According to DFT (PBEsol), the (001) facet of intermetallic Nb3Au2 [#139] (7.6 Å film) has a γ_surf of 1.8 J/m2.
According to SCAN, the (10-10) surface of wurtzite AlN [P63mc] (5.4 Å film) (remark: doubtful: it includes the strain energy of another functional's geometry) has a γ_surf of 2.3 J/m2.
At the revTPSS level, the (010) facet of ordered Hf0.5Zr0.5O2 [#7] (10.5 Å film) (remark: doubtful: it includes the strain energy of another functional's geometry) shows a γ_surf of 1.4 J/m2.
At the DFT (PBE) level, the (110) surface of InN [F-43m] (3.5 Å film) (remark: doubtful: it includes the strain energy of another functional's geometry) shows a γ_surf of 1.2 J/m2.
According to DFT (PBEsol), the (110) facet of Cs2SiF6 [#225] (9.4 Å film) has a γ_surf of 0.2 J/m2.
According to PET-MAD-S 1.6+D3(BJ) (machine-learned potential), the (001) facet of carobbiite (KF) (21.2 Å film) has a γ_surf of 0.3 J/m2.
According to PET-OMat-S (machine-learned potential), the (11-20) facet of intermetallic RuNiAl4 [#166] (4.0 Å film) has a γ_surf of 1.3 J/m2.
According to PET-OMat-S (machine-learned potential), the (110) facet of CsCl-type FeRh (10.6 Å film) has a γ_surf of 1.9 J/m2.
According to r2SCAN meta-GGA, the (11-20) facet of ordered Sc0.5In0.5N [#166] (4.9 Å film) has a γ_surf of 2.5 J/m2.
According to PET-OMat-S+D3(BJ) (machine-learned potential), the (110) surface of LiPN2 [I-42d] (9.7 Å film) has a γ_surf of 2.4 J/m2.
According to MACE-MPA-0+D3(BJ) (machine-learned potential), the (110) facet of intermetallic YPtBi [#216] (11.9 Å film) has a γ_surf of 1.4 J/m2.
According to MACE-MPA-0+D3(BJ) (machine-learned potential), the (110) facet of cesium lithium chloride (CsLi2Cl3) [#63] (7.3 Å film) has a γ_surf of 0.2 J/m2.